crystal; case; theory; remark; result
gas-phase reaction Ir(MeCp)(chd) + NH3 → Ir(NH2)(chd) + MeCpH; chd: 1,3-cyclohexadiene; ωB97M(2)//PBE0-D3(BJ); not checked against measurements; reaction enthalpy at 298 K 216.6 kJ mol⁻¹
gas-phase reaction WO2I2 → WO2I + I; -; RPBE//PBE0-D3(BJ); not checked against measurements; reaction enthalpy at 298 K 288.0 kJ mol⁻¹
the gas-phase oxygen transfer Ni(CO)3 + N2O → NiO(CO)3 + N2; -; CCSD(T)//ωB97X-D3(BJ); "the same calculation in ωB97M-V missed its lab check on transition metals' reaction enthalpies; a large T1 diagnostic; a species has a lower, rearranged form"; enthalpy of reaction at 298 K -63.5 kJ mol⁻¹
gas-phase reaction N(CH3)3 → N(CH3)2 + CH3; -; rev-vdW-DF2//PBE0-D3(BJ); -; reaction enthalpy at 298 K 322.8 kJ mol⁻¹
the gas-phase reaction Mo(CO)5 + Si(OH)2(OSiH3)2 → MoH(OSi(OH)(OSiH3)2)(CO)5; "second reactant: a molecular model of a geminal silanol; surface modeled: silica"; PBE0-D3(BJ)//ωB97X-D3(BJ); not checked against measurements; enthalpy of reaction at 298 K -7.9 kJ mol⁻¹
the gas-phase reaction Hf(CH3O)3Cp + SiH(NH2)3 → HfH(CH3O)2Cp + Si(NH2)3(OCH3); "second reactant: a molecular model of a hydride on nitride; surface modeled: silicon nitride"; PBE0-D3(BJ)//ωB97X-D3(BJ); not checked against measurements; enthalpy of reaction at 298 K 32.8 kJ mol⁻¹
gas-phase ligand exchange Ni(CH2CHCH2)Cp + Al(CH3)3 → Ni(CH2CHCH2)(CH3) + Al(CH3)2Cp; -; PBE0-D3(BJ)//ωB97X-D3(BJ); not checked against measurements; enthalpy of reaction at 298 K 131.7 kJ mol⁻¹
the gas-phase reaction SiH3OC(CF3)(CHC(CF3)(O)) → SiH2OC(CF3)(CHC(CF3)(O)) + H; -; rev-vdW-DF2//PBE0-D3(BJ); -; reaction enthalpy at 298 K 173.1 kJ mol⁻¹
gas-phase reaction SiHCl3 → SiCl2 + HCl; -; ωB97M-V//PBE0-D3(BJ); not checked against measurements; reaction enthalpy at 298 K 221.8 kJ mol⁻¹
gas-phase reaction SiH3Cl → SiH2 + HCl; -; ωB97M(2)//PBE0-D3(BJ); -; reaction enthalpy at 298 K 312.9 kJ mol⁻¹
gas-phase reaction Hf(CH3O)3Cp + Si(OH)2(OSiH3)2 → Hf(OSi(OH)(OSiH3)2)(CH3O)2Cp + CH3OH; "second reactant: a molecular model of a geminal silanol; surface modeled: silica"; PBE0-D3(BJ)//ωB97X-D3(BJ); not checked against measurements; enthalpy of reaction at 298 K -36.6 kJ mol⁻¹
gas-phase reaction Mo(N(CH3)2)4 + cyclo[CH2SiH2CH2SiH2] → Mo(CH2SiH2CH2SiH2N(CH3)2)(N(CH3)2)3; "second reactant: a molecular model of a carbosilane ring of two Si; surface modeled: a low-k organosilicate"; PBE0-D3(BJ)//ωB97X-D3(BJ); not checked against measurements; enthalpy of reaction at 298 K -61.8 kJ mol⁻¹
gas-phase abstraction Ir(MeCp)(chd) + OH → Ir(cyclo[CH2CHCHCHCHCH])(MeCp) + H2O; chd: 1,3-cyclohexadiene; ωB97M-V//ωB97X-D3(BJ); this method missed its lab check on transition metals' reaction enthalpies; "enthalpy of reaction at 298 K -113.4 kJ mol⁻¹; ΔG_rxn (100 °C, 1 bar) -118.9 kJ mol⁻¹; ΔG_rxn (200 °C, 1 bar) -120.7 kJ mol⁻¹; ΔG_rxn (300 °C, 1 bar) -122.6 kJ mol⁻¹; ΔG_rxn (400 °C, 1 bar) -124.5 kJ mol⁻¹"
the gas-phase reaction Hf(CH3)2Cp2 + SiH(NH2)3 → HfH(CH3)Cp2 + Si(CH3)(NH2)3; "second reactant: a molecular model of a hydride on nitride; surface modeled: silicon nitride"; PW6B95-D3(BJ)//ωB97X-D3(BJ); not checked against measurements; enthalpy of reaction at 298 K -17.2 kJ mol⁻¹
gas-phase reaction Al(CH3)BrCl → Al(CH3)Cl + Br; -; ωB97M(2)//PBE0-D3(BJ); not checked against measurements; reaction enthalpy at 298 K 429.1 kJ mol⁻¹
the gas-phase reaction Al(CH3CH(CH2)CH3)2Cl → Al(CH3CH(CH2)CH3)2 + Cl; -; PBE0-D3(BJ); not checked against measurements; "reaction enthalpy at 298 K 502.5 kJ mol⁻¹; ΔrS at 298 K, 1 bar 131 J/(mol K)"
gas-phase reaction Ru(hfac)2(CO)2 + H2 → RuH(hfac)(CO)2 + Hhfac; hfac: hexafluoroacetylacetonato; ωB97M-V//PBE0-D3(BJ); not checked against measurements; "reaction enthalpy at 298 K 76.7 kJ mol⁻¹; Gibbs free energy of reaction at 298 K and 1 bar 48 kJ mol⁻¹; Gibbs free energy of reaction at 500 K and 1 bar 27 kJ mol⁻¹; Gibbs free energy of reaction at 700 K and 1 bar 7 kJ mol⁻¹"
gas-phase protolysis MoOCl4 + (CH3)2NNH2 → MoO(CH3N(CH3)NH)Cl3 + HCl; -; CCSD(T)//ωB97X-D3(BJ); the same calculation in ωB97M-V missed its lab check on transition metals' reaction enthalpies; enthalpy of reaction at 298 K -85.8 kJ mol⁻¹
gas-phase reaction HfCp2Cl2 + SiH(NH2)3 → HfHCp2Cl + SiCl(NH2)3; "second reactant: a molecular model of a hydride on nitride; surface modeled: silicon nitride"; r²SCAN-D4//ωB97X-D3(BJ); not checked against measurements; enthalpy of reaction at 298 K 52.9 kJ mol⁻¹
gas-phase proton-transfer reaction ZrF4 + CH3OH → Zr(CH3O)F3 + HF; -; PBE0-D3(BJ)//ωB97X-D3(BJ); the same calculation in ωB97M-V missed its lab check on transition metals' reaction enthalpies; enthalpy of reaction at 298 K 27.2 kJ mol⁻¹
the gas-phase oxidative addition Ir(hfac)(CO)2 + H2 → IrH2(hfac)(CO)2; hfac: hexafluoroacetylacetonate; PBE0-D3(BJ)//ωB97X-D3(BJ); the same calculation in ωB97M-V missed its lab check on transition metals' reaction enthalpies; enthalpy of reaction at 298 K -7.5 kJ mol⁻¹
gas-phase reaction Ir(MeCp)(chd) → Ir(cyclo[CH2CHCHCHCHCH])(MeCp) + H; chd: 1,3-cyclohexadiene; ωB97M-V//PBE0-D3(BJ); not checked against measurements; reaction enthalpy at 298 K 376.3 kJ mol⁻¹
gas-phase reaction SnCl3(OMe) → SnHCl3 + HCHO; -; CCSD(T)//PBE0-D3(BJ); not checked against measurements; reaction enthalpy at 298 K 102.3 kJ mol⁻¹
gas-phase reaction SiF3(NHEt) → SiHF3 + HN=CHMe; -; PBE0-D3(BJ); not checked against measurements; "reaction enthalpy at 298 K 173.7 kJ mol⁻¹; molar reaction entropy Δ_rS_m at 298 K and 1 bar 153 J/(mol K)"